DFT results

At the ωB97X-D3(BJ) level, an intermediate of the gas-phase silylation PtCl2(CO)2 + SiH4 → Pt(SiH3)Cl(CO)2 + HCl (singlet, whose only reacting bonds are the old Pt-Cl and the new Pt-Si) shows a Pt-Cl distance (bond that the reaction breaks) of 2.32 Å, a Pt-Cl Mayer bond order (bond that the reaction breaks) of 0.78, a H-Si distance (bond that the reaction breaks) of 2.51 Å, a H-Si Mayer bond order (bond that the reaction breaks) of 0.11, a Pt-Si distance (bond that the reaction forms) of 2.35 Å and a Pt-Si Mayer bond order (bond that the reaction forms) of 0.81.
According to ωB97X-D3(BJ), the PtHCl(CO)2···BH2Cl product complex formed by gas-phase ligand exchange between PtCl2(CO)2 and BH3 (singlet) has a Pt-Cl distance (bond that the reaction breaks) of 3.47 Å, a Pt-Cl Mayer bond order (bond that the reaction breaks) of 0.06, a B-H distance (bond that the reaction breaks) of 4.37 Å, a B-H Mayer bond order (bond that the reaction breaks) of 0.00, a Pt-H distance (bond that the reaction forms) of 1.57 Å and a Pt-H Mayer bond order (bond that the reaction forms) of 0.85.